Simulation summary

InCu2BTe2Se2 (space group No. 1) / r2SCAN+SOC (remark: doubtful: it includes the strain energy of another functional's geometry) / ΔHf: -0.20 eV atom⁻¹
InGeS3 (space group No. 12) / MACE-MPA-0+D3(BJ) (machine-learned potential) / ΔHf: -0.47 eV atom⁻¹
PdSi (space group P213) / PET-OMAD-S (machine-learned potential) / ΔHf: -0.49 eV atom⁻¹; vs expt.: PdSi (Pnma): formation enthalpy -54 kJ/mol
Hg2Li2Fr2Te3Se (space group No. 5) / vdW-DF-cx (remark: doubtful: it includes the strain energy of another functional's geometry) / ΔHf: -0.79 eV atom⁻¹
vanadium aluminum antimonide (V6AlSb) (space group No. 200) / DFT (PBEsol) / ΔHf: -0.19 eV atom⁻¹
Zr2ZnAl3 (space group P63/mmc) / HSE06 hybrid DFT / ΔHf: -0.56 eV atom⁻¹
hafnium telluride (Hf3Te) (space group No. 223) / DFT (PBEsol) / ΔHf: -0.24 eV atom⁻¹
Ge3S2Se2Te2 (space group P3m1) / HSE06 hybrid DFT (remark: doubtful: it includes the strain energy of another functional's geometry) / ΔHf: -0.01 eV atom⁻¹
Ti3RuPd4 intermetallic (space group No. 123) / r2SCAN meta-GGA / ΔHf: -0.68 eV atom⁻¹
ordered Mg0.25Zn0.75O (space group No. 139) / DFT (PBEsol) / ΔHf: -1.75 eV atom⁻¹
TaNiAl2 intermetallic (space group No. 123) / rev-vdW-DF2 / ΔHf: -0.46 eV atom⁻¹
Sc2C3N6 (space group No. 12) / DFT (PBEsol) / ΔHf: -0.75 eV atom⁻¹
La2Zn2AsP (space group C2/m) / HSE06 hybrid DFT / ΔHf: -0.98 eV atom⁻¹
MoPd intermetallic (space group No. 51) / MACE-MPA-0 (machine-learned potential) / ΔHf: 0.00 eV atom⁻¹
SnAg2S2Te (space group No. 36) / optB88-vdW (remark: doubtful: it includes the strain energy of another functional's geometry) / ΔHf: -0.22 eV atom⁻¹
Ga2CdSiO6 (space group No. 164) / rVV10 / ΔHf: -1.74 eV atom⁻¹
BAlNAs (space group R3m) / HSE06 hybrid DFT / ΔHf: -0.18 eV atom⁻¹
C4Nb5Mo3 (space group No. 8) / vdW-DF-cx (remark: doubtful: it includes the strain energy of another functional's geometry) / ΔHf: -0.44 eV atom⁻¹
silver cadmium indium oxide (AgCd2InO4) (space group No. 121) / r2SCAN+D4 / ΔHf: -1.11 eV atom⁻¹
Al4CS4 (space group No. 36) / r2SCAN meta-GGA / ΔHf: -0.96 eV atom⁻¹
strontium phosphide (Sr3P2) (space group No. 164) / DFT (PBEsol) / ΔHf: -1.06 eV atom⁻¹; vs expt.: Sr3P2 (phase not stated): formation enthalpy -152 kcal/mol (298 K)
B5N2P2As (space group No. 44) / DFT (PBEsol) / ΔHf: -0.25 eV atom⁻¹
V2Ta3CN4 (space group No. 156) / r2SCAN meta-GGA / ΔHf: -1.09 eV atom⁻¹
GaAl3P2Sb2 (space group P-4m2) / SCAN+rVV10 / ΔHf: -0.38 eV atom⁻¹
AlInAuAgS2Se2 (space group No. 5) / MACE-MPA-0+D3(BJ) (machine-learned potential) / ΔHf: -0.50 eV atom⁻¹
scandium silver fluoride (ScAgF4) (space group No. 123) / SevenNet-0 (machine-learned potential) / ΔHf: -2.86 eV atom⁻¹
Al2Si2TeS (space group P2/m) / DFT-LDA / ΔHf: -0.42 eV atom⁻¹
ordered Cs2Se0.5Te0.5 (space group No. 166) / DFT (PBEsol) / ΔHf: -1.06 eV atom⁻¹
zinc hafnium oxide (Zn6HfO8) (space group No. 225) / WC (remark: doubtful: it includes the strain energy of another functional's geometry) / ΔHf: -1.93 eV atom⁻¹
Hf4AsGaN2 (space group No. 187) / HSE06 hybrid DFT (remark: doubtful: it includes the strain energy of another functional's geometry) / ΔHf: -1.24 eV atom⁻¹
SrCaYAgSe4 (space group P2/m) / rev-vdW-DF2 / ΔHf: -1.64 eV atom⁻¹
titanium tantalum antimonide (TiTaSb) (space group No. 139) / DFT (PBEsol) / ΔHf: -0.37 eV atom⁻¹